transfer of one hydrogen atom from HCOOH* to the surface, leaving HCOO*, on Rh(211) initially covered with 1.7 Cp rings/nm², 1.78 nm² cell; rev-vdW-DF2 (remark: the search may have missed a lower arrangement of the layer); d(O–H) at the transition state for the bond being cleaved: 1.46 Å; modulus of the imaginary harmonic frequency of the transition structure on a rigid slab: 529 1/cm; q_ads(TS), net Bader charge: -0.37 e; change in forward activation energy on including zero-point energy: -0.19 eV